{"formula": "barium bismuth oxide (Ba3Bi4O12)", "sg": "Im-3m", "xc": "r2SCAN, for the best-conducting or the mean polarisation", "energy of the lowest plasmon for the best-conducting or the mean polarisation [eV]": 1.66}
{"formula": "Hf2CCl2", "sg": "P-3m1", "xc": "r2SCAN, for the best-conducting or the mean polarisation", "energy of the lowest plasmon for the best-conducting or the mean polarisation [eV]": 2.74}
{"formula": "magnesium zirconium nitride (MgZr2N3)", "sg": "Cmmm", "xc": "r2SCAN, for the best-conducting or the mean polarisation", "energy of the lowest plasmon for the best-conducting or the mean polarisation [eV]": 2.11}
{"formula": "samarium aluminum carbide (SmAl2C2)", "sg": "Pnma", "xc": "r2SCAN, for the best-conducting or the mean polarisation", "remark": "above a zero of ε1 at 1.55 eV that is too damped to count", "energy of the lowest plasmon for the best-conducting or the mean polarisation [eV]": 17.74}
{"formula": "Ta3SeS8", "sg": "P21/m", "xc": "r2SCAN, for the best-conducting or the mean polarisation", "energy of the lowest plasmon for the best-conducting or the mean polarisation [eV]": 0.95}
{"formula": "intermetallic LiZnGa", "sg": "P63/mmc", "xc": "r2SCAN, for the best-conducting or the mean polarisation", "energy of the lowest plasmon for the best-conducting or the mean polarisation [eV]": 12.82}
{"formula": "AlZnCuAgSe4", "sg": "I-4", "xc": "r2SCAN+rVV10, for the best-conducting or the mean polarisation", "energy of the lowest plasmon for the best-conducting or the mean polarisation [eV]": 1.51}
{"formula": "intermetallic Li4La3Pt4", "sg": "Immm", "xc": "r2SCAN, for the best-conducting or the mean polarisation", "remark": "above a zero of ε1 at 2.46 eV that is too damped to count", "energy of the lowest plasmon for the best-conducting or the mean polarisation [eV]": 9.73}
{"formula": "iron cobalt silicide (FeCo2Si6)", "sg": "Cmcm", "xc": "r2SCAN, for the best-conducting or the mean polarisation", "remark": "above a zero of ε1 at 1.85 eV that is too damped to count", "energy of the lowest plasmon for the best-conducting or the mean polarisation [eV]": 21.21}
{"formula": "strontium nickel hydride (Sr8Ni7H24)", "sg": "Pm-3m", "xc": "r2SCAN, for the best-conducting or the mean polarisation", "energy of the lowest plasmon for the best-conducting or the mean polarisation [eV]": 2.01}
{"formula": "intermetallic PtZn3", "sg": "Pm-3m", "xc": "r2SCAN, for the best-conducting or the mean polarisation", "remark": "above a zero of ε1 at 3.96 eV that is too damped to count", "energy of the lowest plasmon for the best-conducting or the mean polarisation [eV]": 14.78}
{"formula": "KSr2Ta3O9", "sg": "P4/mmm", "xc": "r2SCAN, for the best-conducting or the mean polarisation", "energy of the lowest plasmon for the best-conducting or the mean polarisation [eV]": 2.12}
{"formula": "BiAgPdMgNaSb", "sg": "R3m", "xc": "r2SCAN+rVV10, for the best-conducting or the mean polarisation", "energy of the lowest plasmon for the best-conducting or the mean polarisation [eV]": 2.19}
{"formula": "ordered Hf0.75Ti0.25", "sg": "P63/mmc", "case": "wavelength: 633, thickness: 10", "xc": "r2SCAN, for the best-conducting or the mean polarisation", "remark": "above a zero of ε1 at 0.55 eV that is too damped to count", "energy of the lowest plasmon for the best-conducting or the mean polarisation [eV]": 16.56}
{"formula": "CaAlN", "sg": "P4/nmm", "xc": "r2SCAN, for the best-conducting or the mean polarisation", "remark": "above a zero of ε1 at 2.17 eV that is too damped to count", "energy of the lowest plasmon for the best-conducting or the mean polarisation [eV]": 13.10}
{"formula": "Sr2La3B24H4", "sg": "I4/mmm", "xc": "r2SCAN, for the best-conducting or the mean polarisation", "energy of the lowest plasmon for the best-conducting or the mean polarisation [eV]": 1.56}
{"formula": "CaZrTiN3", "sg": "P3m1", "xc": "r2SCAN+rVV10, for the best-conducting or the mean polarisation", "remark": "above a zero of ε1 at 1.57 eV that is too damped to count", "energy of the lowest plasmon for the best-conducting or the mean polarisation [eV]": 13.67}
{"formula": "copper zinc sulfide (CuZnS2)", "sg": "I-42d", "xc": "r2SCAN, for the best-conducting or the mean polarisation", "energy of the lowest plasmon for the best-conducting or the mean polarisation [eV]": 1.98}
{"formula": "Hg2TeF5", "sg": "P41212", "xc": "r2SCAN, for the best-conducting or the mean polarisation", "energy of the lowest plasmon for the best-conducting or the mean polarisation [eV]": 2.24}
{"formula": "platinum telluride (PtTe5)", "sg": "C2/m", "xc": "r2SCAN+rVV10, for the best-conducting or the mean polarisation", "remark": "above a zero of ε1 at 6.43 eV that is too damped to count", "energy of the lowest plasmon for the best-conducting or the mean polarisation [eV]": 17.46}
{"formula": "MoV5Ca2Sr4O18", "sg": "P4/mmm", "xc": "r2SCAN, for the best-conducting or the mean polarisation", "energy of the lowest plasmon for the best-conducting or the mean polarisation [eV]": 1.67}
{"formula": "In4GeTe5", "sg": "I4/m", "xc": "r2SCAN+rVV10, for the best-conducting or the mean polarisation", "remark": "above a zero of ε1 at 1.55 eV that is too damped to count", "energy of the lowest plasmon for the best-conducting or the mean polarisation [eV]": 14.41}
{"formula": "Au16Mg4La6Ca9Li10Te15", "sg": "P4/mmm", "case": "wavelength: 633, thickness: 10", "xc": "r2SCAN, for the best-conducting or the mean polarisation", "remark": "above a zero of ε1 at 2.49 eV that is too damped to count", "energy of the lowest plasmon for the best-conducting or the mean polarisation [eV]": 10.05}
{"formula": "intermetallic Ca8Mg2NiPt", "sg": "P-4m2", "xc": "r2SCAN, for the best-conducting or the mean polarisation", "energy of the lowest plasmon for the best-conducting or the mean polarisation [eV]": 9.72}
{"formula": "Hg2PoF5", "sg": "P41212", "xc": "r2SCAN, for the best-conducting or the mean polarisation", "energy of the lowest plasmon for the best-conducting or the mean polarisation [eV]": 2.17}
{"formula": "GaMg12P3N4", "sg": "P4/mmm", "xc": "r2SCAN, for the best-conducting or the mean polarisation", "energy of the lowest plasmon for the best-conducting or the mean polarisation [eV]": 0.95}
{"formula": "AlTi4Si2N8", "sg": "R3m", "xc": "r2SCAN, for the best-conducting or the mean polarisation", "energy of the lowest plasmon for the best-conducting or the mean polarisation [eV]": 1.90}
{"formula": "calcium niobium oxide (CaNb4O8)", "sg": "Cm", "xc": "r2SCAN, for the best-conducting or the mean polarisation", "remark": "above a zero of ε1 at 0.60 eV that is too damped to count", "energy of the lowest plasmon for the best-conducting or the mean polarisation [eV]": 13.13}
{"formula": "Mg2SiB6", "sg": "P6/mmm", "xc": "r2SCAN, for the best-conducting or the mean polarisation", "energy of the lowest plasmon for the best-conducting or the mean polarisation [eV]": 3.39}
{"formula": "barium bismuth oxide (Ba8Bi6O21)", "sg": "P-1", "xc": "r2SCAN, for the best-conducting or the mean polarisation", "energy of the lowest plasmon for the best-conducting or the mean polarisation [eV]": 0.61}
{"formula": "Cu4SiS5", "sg": "I-4", "xc": "r2SCAN, for the best-conducting or the mean polarisation", "energy of the lowest plasmon for the best-conducting or the mean polarisation [eV]": 1.66}
{"formula": "niobium tungsten oxide (NbWO4)", "sg": "I41md", "xc": "r2SCAN, for the best-conducting or the mean polarisation", "remark": "above a zero of ε1 at 1.88 eV that is too damped to count", "energy of the lowest plasmon for the best-conducting or the mean polarisation [eV]": 11.27}